We ran SevenNet-0 (machine-learned potential) on Sc3YC2Te2 in P3m1 and found that its elastic constant C44 is 57.33 GPa, its Poisson's ratio ν_H in the Hill approximation is 0.268, its speed of sound (longitudinal, polycrystalline) is 5.351 km s⁻¹, its transverse acoustic velocity v_T in polycrystalline form is 3.012 km s⁻¹ and its Debye temperature (elastic) is 373.0 K.
We ran B3LYP on cadmium aluminate in P-42m (remark: without LO-TO splitting) and found that its highest phonon wavenumber at q = 0 (without LO–TO splitting) is 718 cm^-1.
When Sr2CaInC in P4/mmm is calculated with WC, the volume is 29.3 Å3/atom.
We ran HSE06 hybrid DFT on B2 rhodium aluminide (+2% uniaxial strain parallel to [110]) and found that its N(E) within ~0.2 eV of E_F is 0.179 states/eV per atom, its Fermi velocity averaged over the Fermi surface is 7.793 10⁵ m/s, its E_strained − E_unstrained is 4.744 meV/atom and its σ_uniaxial (tensile > 0) is 5.927 GPa.
We ran PBEsol+D3(BJ) on MgBaOS in P6_3mc and found that its E_f is -2.40 eV per atom.
We ran HISS+SOC on BiSbV2O8 in P2 (under biaxial strain of +4.5% in the (100) plane, other dimensions fixed) and found that its computed band gap is 3.95 eV.
We ran DFT (PBEsol) on zinc-blende ZnS in F-43m and found that its computed band gap is 2.09 eV. Experimentally, ZnS (F-43m) has a band gap of 3.54 eV (sphalerite, 298 K).
When ScLuS2O6ClF in Pm is calculated with r2SCAN meta-GGA, the maximum zone-centre vibrational frequency of the computational cell is 1053 cm^-1.
When NiRuMo2 in I4/mmm is calculated with DFT (PBEsol) (remark: without LO-TO splitting), the highest phonon wavenumber at q = 0 (without LO–TO splitting) is 244 cm^-1.
We ran DFT (PBEsol) on Sn2Si3C4Ge in P3m1 and found that its elastic constant C33 is 324.7 GPa, its elastic constant C44 is 69.24 GPa, its Poisson's ratio ν_H in the Hill approximation is 0.260, its Vickers hardness (empirical model) is 11.76 GPa, its speed of sound (longitudinal, polycrystalline) is 6.854 km s⁻¹ and its transverse acoustic velocity v_T in polycrystalline form is 3.905 km s⁻¹.
We ran r2SCAN meta-GGA on AuLa2LiO2Se2 in P-4m2 and found that its mass per unit volume is 7.199 g cm⁻³, its average nearest-neighbor distance is 2.525 Å, its length of lattice vector a is 4.124 Å, its unit-cell edge length c is 9.110 Å and its average nearest-neighbor distance at the 4-coordinate Au site is 2.661 Å.
We ran SevenNet-l3i5 (machine-learned potential) on RuZn2Ge in P63/mmc (remark: doubtful: it relaxed to a cell whose proportions differ from the given one's by over 8%) and found that its elastic constant C44 is 31.23 GPa, its Poisson's ratio ν_H in the Hill approximation is 0.383, its speed of sound (longitudinal, polycrystalline) is 4.660 km s⁻¹, its transverse acoustic velocity v_T in polycrystalline form is 2.032 km s⁻¹ and its Debye temperature (elastic) is 277.0 K.